Calculations on IrLaSr in Cmcm with PBEsol yield a minimum optical phonon frequency ω_min at the Γ point (imaginary modes negative) of 26.64 cm⁻¹.
With LDA, we obtain for Sn2Ni2PbO7 in I4/mmm (using the BaNi2Sn2O7 cell parameters) a magnetization M of 0.30 μB per atom.
Calculations on Hf2Au3Li in P4mm with OFR2 yield a cell volume per atom of 17.6 Å³/atom.
Calculations on CaSn2S3 in P-3m1 with r2SCAN yield a cell volume per atom of 24.4 Å³/atom.
Calculations on ordered PbS0.25Te0.75 in C2/m with r2SCAN0 yield a calculated smallest direct gap of 1.919 eV.
With PBEsol, we obtain for KRhSe2 in R3m (-1.5% biaxial strain in the (0001) plane) a calculated smallest direct gap of 0.910 eV.
Calculations on Ca4PCl5 in C2/m with PET-OMat-S (machine-learned potential) (remark: without LO-TO splitting) yield a highest Γ-point phonon frequency of 288 cm⁻¹.
With HSEsol, we obtain for HfY2MgO6 in R-3 (using the MgLa2HfO6 cell parameters) a minimum optical phonon frequency ω_min at the Γ point (imaginary modes negative) of 130.4 cm⁻¹.